DFT results

Within HSE06 hybrid DFT, KNa₂HfF₈ (P2/m, no. 10) is found to have a largest unsigned sphere-projected magnetic moment among fluorine sites of 0.48 Bohr magnetons.

Ba₂ZnAl₇ (P4̄m2, no. 115) was studied in r2SCAN meta-GGA, where its E_form equals -0.28 eV atom⁻¹.

Within r2SCAN meta-GGA, TaRhGe (Pnma, no. 62) is found to have a shear modulus G of 101 GPa, a tensile modulus of 266 GPa, a negative ratio of transverse to axial strain of 0.31, a volumetric mass density of 13 g/cm^3, a bulk modulus of elasticity of 236 GPa and an elastic anisotropy index Aᵁ of 0.33.

La₂Pt₃Zn₅ (Ibam, no. 72) was studied in r2SCAN meta-GGA, where its colour parameter L* equals 80, its CIELAB a* equals 1, its CIE 1976 b* coordinate equals 9 and its C* (CIELAB color) equals 9.